Calculated properties

Within GGA-PBEsol, Cu substituting for Zn (CuZn) in zinc blende ZnS (x_Cu = 25%) (remark: doubtful) is found to have a net spin moment of the cell of 0.312 μB and a largest spin moment on one atom of 0.111 μB. beta-ruthenium tetraphosphide was studied in DFT-LDA, where its calculated smallest direct gap equals 1.313 eV. Measurements on it find a band gap of 0.64 eV (h, triclinic, powder, 400 to 550 K, thermal gap, twice the resistivity activation energy, resistivity vs temperature).